Calculated properties

TaScP₂ (R-3m), same cell size and shape as ScZrP₂; DFT-HSE06; DOS near EF (about ±0.2 eV) 0.329 states/eV per atom; mean Fermi velocity ⟨vF⟩ 5.801 10⁵ m/s
CuCdPt₂ (P4mm), same cell size and shape as Pt₂AuCu; DFT-r2SCAN; DOS near EF (about ±0.2 eV) 0.427 states/eV per atom; mean Fermi velocity ⟨vF⟩ 7.737 10⁵ m/s; orientationally averaged unscreened plasma frequency 6.902 eV; unscreened plasma energy in the basal plane 7.317 eV; Drude plasma energy ħω_p along the c axis 5.987 eV; directionally averaged resistivity–mean free path product 8.426 10⁻¹⁶ Ω m²
Ga₂NSb (Pmc2₁); SOGGA; DOS near EF (about ±0.2 eV) 0.231 states/eV per atom
A15 Mo3Pt (Pm-3n); DFT-r2SCAN (remark: doubtful: the average over energy may be far from the value at the Fermi level itself, and can even change the other way); DOS near EF (about ±0.2 eV) 1.027 states/eV per atom
Sn₇C (Pmm2), uniaxial [001] strain of +1.5%, laterally clamped; DFT-HSE06; DOS near EF (about ±0.2 eV) 0.097 states/eV per atom; E(ε) − E(0) 1.760 meV/atom; applied uniaxial stress (σ > 0 for tension) 1.235 GPa
Y2CuGa (P4/mmm); DFT-PBEsol; DOS near EF (about ±0.2 eV) 0.730 states/eV per atom; mean Fermi velocity ⟨vF⟩ 3.367 10⁵ m/s; modulus of rigidity (Hill average) 37.75 GPa; VRH Young's modulus 96.83 GPa; elastic modulus C11 111.5 GPa; elastic modulus C12 50.85 GPa
D022 niobium trialuminide (I4/mmm), (110) biaxial strain, ε = -0.8%; DFT-HSE06; DOS near EF (about ±0.2 eV) 0.116 states/eV per atom; E(ε) − E(0) 2.266 meV/atom; average of the two in-plane principal stresses (tension taken as positive) -2.937 GPa
IrSb (P6₃/mmc), uniaxial strain ∥ [1-100]: +3.6%; DFT-HSE06; DOS near EF (about ±0.2 eV) 0.357 states/eV per atom; mean Fermi velocity ⟨vF⟩ 9.759 10⁵ m/s; E(ε) − E(0) 13.85 meV/atom; applied uniaxial stress (σ > 0 for tension) 5.668 GPa